Calculations on the recoil ejection of SiO from the surface of oxygen-modified β-Si3N4(10-10) (formerly bare, 2 N substituted by 3 O, 6.0 per nm²) (SiO with its shared ligands kicked outward normal to the surface, its Si bonded to 3 surface O atoms and its O atoms making 1 bonds to surface Si, Si 2.42 Å under the uppermost atom, 1.32 nm², 0 K, one run at 29.02 eV recoil) with r²SCAN molecular dynamics yield an outward z-displacement of SiO at time 4.86 fs of 0.53 angstrom, an outward z-displacement of SiO at time 9.9 fs of 1.05 angstrom, an outward z-displacement of SiO at time 14.97 fs of 1.51 angstrom, an outward z-displacement of SiO at time 21.01 fs of 2.01 angstrom, an outward z-displacement of SiO at time 28.79 fs of 2.56 angstrom and an outward z-displacement of SiO at time 37.04 fs of 3.03 angstrom.